First-principles data

LiBiCl$_4$ in I4$_1$/a; r²SCAN; mean atomic volume 23.8 Å3/atom
AlICl$_6$ in C2/m; r2SCAN+D4; computed electronic band gap 2.48 eV
SrAlSnH in P3m1; r²SCAN; volumetric mass density 4.34 g/cc; decomposition energy ΔE$_d$ (compound minus competing phases) -65 meV per atom; atomization energy per atom 3.29 eV/atom
Eu$_5$Ge$_3$ in I4/mcm; GGA-PBE; largest site-resolved magnetic moment 6.79 μB; μ$_{0M}$ 1.77 T; absolute value of the spin polarization at E$_F$ 91 %; lowest energy among non-FM spin configurations, referenced to FM 12 meV per magnetic atom
Na$_2$HgF$_4$ in Pbam; r²SCAN; volumetric mass density 5.49 g/cc; decomposition energy ΔE$_d$ (compound minus competing phases) 18 meV per atom; atomization energy per atom 3.24 eV/atom
strontium selenite in P2$_1$/c; GGA-PBE; decomposition energy ΔE$_d$ (compound minus competing phases) -104 meV per atom
Y4Os3Ga5 in Amm2; r²SCAN; E$_{form}$ -0.57 eV/atom
rhombohedral BiAlO$_3$; optB86b-vdW; total magnetic moment per atom 0.00 μ_B/atom